First-principles data

OH-terminated α-cristobalite SiO2(101) bearing 4.9 single Si–OH groups per square nanometer, Cl atom (bonded to Zn; accepting an H bond from O; one of 2 alike) of intact adsorbed ZnCl2, 0.61 nm⁻² coverage / HSE06 ΔSCF on r²SCAN+rVV10 geometries (remark: its lab check passed, but had no case like this) / Cl 2p3/2 core-level binding energy (CLBE, from the surface's pre-adsorption vacuum level, aligned to one measured peak) 204.30 eV
CH3NH(a) → CH3(a) + NH(a), NiSi(111), Ni/Si termination / harmonic transition-state theory on RPBE//rev-vdW-DF2 / log10 of the forward rate coefficient in s⁻¹ at 200 °C -9.0 / log10 of the forward rate coefficient in s⁻¹ at 300 °C -5.2 / log10 of the forward rate coefficient in s⁻¹ at 400 °C -2.5 / log10 k_b (s⁻¹ per site, unit coverages) at 300 °C -12.0
AsI2 → AsI + I (gas phase) / r²SCAN-D4//ωB97X-D3(BJ) (remark: not checked against measurements) / BDE(0 K) 2.05 eV
a-InGaZnO (In:Ga:Zn = 3:1:1), In atom (neighbours O at 2.09, 2.13, 2.17, 2.18, 2.21 and 2.55 Å; nearest metal In at 3.13 Å; 5.32 Å from the defect) at an O vacancy (charge +1; the missing O was bonded to 4 In; nearest metals In at 2.1 Å, In at 2.2 Å, In at 2.5 Å, In at 2.6 Å and In at 3.6 Å) / r2SCAN (remark: not checked against measurements; a learned potential made the glass; the structure isn't a minimum in HSE06; this method's Ga and In couplings were 30 to 70% too small in two measured radicals; the isotropic part lacks core polarization; this form is never the stable one in HSE06) / isotropic hyperfine parameter a for In-115 56.3 MHz / ¹¹⁵In hyperfine coupling tensor principal component (smallest in magnitude) 54.8 MHz / ¹¹⁵In hyperfine coupling tensor principal component (intermediate in magnitude) 54.9 MHz / largest-magnitude principal value of the ¹¹⁵In hyperfine tensor 59.1 MHz
XeF2 adsorbed on Si0.5Ge0.5(100)-(2×1), with one Cl on each dimer atom, coverage 0.82 per nm², intact / r²SCAN+rVV10 (remark: one random arrangement of the alloy; at best metastable, as a reacted form is lower in r2SCAN+rVV10) / shortest non-bonded adsorbate F to surface Ge distance 2.98 Å / largest change in xenon-fluorine bond length on adsorption 0.053 Å
HfZrO4 (space group Pc), W on Hf's site, net spin 1 μB at charge -5 and 0 μB at charge -6 / DD-r²SCAN (remark: one charge is never the lowest (negative U); the same atoms are lower as another defect; a lower electronic state was found; an unsure charge correction; the host also self-traps holes; such values missed their lab check) / photon energy of vertical emission on hole capture at charge -6, if radiative 4.92 eV
reaction Al(dmap)Cl* → Al(dmap)* + Cl* on Al/Ni-terminated NiAl(110), dmap: 1-dimethylamino-2-propoxide / rev-vdW-DF2 (remark: this method puts whole depositions too far uphill) / ΔE of reaction with adsorbates at infinite separation 0.91 eV
Si4O5N2 on (001) silicon, Si dangling bond (backed by three Si, a model of the Pb1 centre) with added SH near the interface, in the silicon, 1.1 Å away from interface 2 / HSE06 (remark: one site in one model; the passivant also bonds to other atoms) / net spin polarization N↑ − N↓ in charge state +2 0.00 μB